| Formula | Symmetry | Theory | Remark | Magnetic moment [μB/atom] |
|---|---|---|---|---|
| LiAl3Ti2O9 | P-3 | DFT-PBEsol | - | 0.00 |
| Ba3MgAl8 | Pmm2 | DFT-r2SCAN | - | 0.00 |
| ZrIrSn | F-43m | DFT-r2SCAN | - | 0.00 |
| UMg2Rh2 | I4/mmm | DFT-r2SCAN | - | 0.42 |
| scheelite thulium vanadate | - | DFT-r2SCAN | 4f moments left out | 0.00 |
| CrFeP2 | P63/mmc | DFT-r2SCAN | the magnetic order is undecided | 0.40 |
| CuCr2O7 (copper dichromate) | Cmcm | r2SCAN+U | - | 0.00 |
| Hf2NiPt5 | P-62m | DFT-r2SCAN | - | 0.00 |
| TaSeS | R3m | r2SCAN+rVV10 | the magnetic order is undecided | 0.24 |
| HfP2 (hafnium diphosphide) | Pnma | DFT-r2SCAN | - | 0.00 |
| Sr2BiTaO6 | R3 | DFT-r2SCAN | - | 0.00 |
| C14 Laves phase YTc2 | - | DFT-PBE | - | 0.00 |
| Ga4As2Se3 | Imm2 | r2SCAN+rVV10 | - | 0.00 |
| K2VO2(PO4) | Pc | DFT-r2SCAN | - | 0.00 |
| CaMo2P2 | I4/mmm | DFT-PBE | - | 0.00 |
| PdAuSn2 | Pnnm | DFT-r2SCAN | - | 0.00 |
| Cd(NH3)2Br2 | Cmcm | r2SCAN+rVV10 | - | 0.00 |
| AgSb2Te4 | R3m | r2SCAN+D4 | - | 0.00 |
| BaLaAu | P63/mmc | r2SCAN+rVV10 | - | 0.00 |
| LaNiGe3 | I4mm | DFT-r2SCAN | - | 0.00 |
| AcGaSi | I41md | DFT-r2SCAN | - | 0.00 |
| AcIr4B4 | P-1 | DFT-r2SCAN | - | 0.00 |
| ordered FeAs0.5P0.5 | P21/c | DFT-r2SCAN | - | 0.00 |
| tetragonal LiYO2 | - | DFT-r2SCAN | - | 0.00 |